First-principles data

PbO [No. 64]
functional: rev-vdW-DF2
magnetic moment: 0.00 μB per atom

Cs$_2$CuVS$_4$ [No. 70]
functional: r2SCAN+rVV10
formation energy: -1.25 eV per atom

Cs$_3$CuF$_5$ [No. 15]
functional: the learned potential PET-MAD, at its own relaxed structure and not DFT's
volume by a learned potential: 23.02 Å³ per atom
formation energy by a learned potential: -2.473 eV per atom
energy above rivals by a learned potential: 69 meV per atom

CsAgSi$_2$Te$_4$ [No. 10]
functional: r2SCAN+rVV10
formation energy: -0.31 eV per atom

Sr$_2$Os$_3$B$_5$ [No. 5]
functional: DFT-PBE
volume: 14.8 Å³ per atom

tetragonal La$_3$Ni$_2$O$_7$
functional: DFT-r2SCAN
magnetic moment: 0.00 μB per atom

KOH·5H$_2$O [No. 35]
functional: r2SCAN+rVV10
density: 1.86 g/cm³
energy above competing phases: 23 meV/atom

ReMn$_6$N$_2$H$_7$ [No. 225]
functional: r2SCAN+rVV10
largest atomic moment: 3.56 μB
magnetisation: 0.00 T
size of the spin polarisation at Fermi level: 0.0 %
lead of parallel spins over the best other order: -202 meV per magnetic atom